Simulation summary

Task: estimate the r²SCAN result for Ca2BiIrO6 [R-3].
Answer: magnitude of the Bi quadrupole coupling constant 6.77 MHz, max. NQR freq. (Bi) 1.13 MHz, iridium electric field gradient (Vzz) -30.6 ×10²¹ V/m², EFG asymmetry parameter η at the Ir site 0.00, magnitude of the Ir quadrupole coupling constant 604 MHz and max. NQR freq. (Ir) 302 MHz